DFT results

[optB88-vdW//rev-vdW-DF2] surface decomposition of SiClI₂* to SiClI* + I* on the Si termination of tetragonal-phase MoSi₂(112) (remark: the same calculation in rev-vdW-DF2 missed its lab check): activation barrier from the adsorbed reactant = 0.02 eV